DFT results

Within PBEsol ΔSCF on r2SCAN+rVV10 geometries, a Cl atom (in Cl3Zr; bonded to Zr; one of 3 alike) of reacted ZrCl4 (split into Cl3Zr (on Si) and Cl (on Si)) on bare Si(111), with adatoms and rest atoms (2×2) (coverage 0.65 per nm²) (remark: not checked against measurements; the real surface's full reconstruction is left out; other products may be lower) is found to have a Cl 2p3/2 core-level shift (CLS) from the line of Cl bound to Zr in gas-phase ZrCl4 of -2.50 eV.
tetragonal ZrO2:La,V (P42/nmc, 9.38% La and 9.38% V relative to all cations) (cell and ions relaxed to zero stress, single Zr26La3V3O64 SQS cell) was studied in PBEsol (remark: not checked against measurements; the tetragonal cell is distorted, and is tetragonal only on average), where its mean optical dielectric constant equals 5.66.
Within HSE06, OH on Se's site in free-standing monolayer SnSe (puckered) (remark: such sites, shapes and spins missed their lab check) is found to have a M_tot (spin only, q = +1) of 0.0 μ_B, a M_tot (spin only, q = 0) of 1 μ_B, a M_tot (spin only, q = -1) of 0.0 μ_B and a M_tot (spin only, q = -2) of 1 μ_B.
hydrolytic cleavage of the Ge–O bond in a Ge(OH)3-OSiH3 cluster representing the oxide of SiGe in water (neat H₂O, associative path, 4 added explicit H₂O) was studied in ωB97M-V/SMD//B3LYP-D4 (remark: this method missed its lab check; the change with temperature is unreliable), where its free energy of activation ΔG_act (80 °C, max. rise from reactants or any prior minimum) equals 66.2 kJ/mol, its log10 of the pseudo-first-order Eyring rate constant per bond in s⁻¹ at 80 °C in pure water equals 3.1, its free energy of activation ΔG_act (160 °C, max. rise from reactants or any prior minimum) equals 85.8 kJ/mol and its log10 of the pseudo-first-order Eyring rate constant per bond in s⁻¹ at 160 °C in pure water equals 2.6.